rock-salt magnesium oxide by PBE => calculated band gap E_g 4.5 eV [experiment: band gap 7.8 eV (direct)]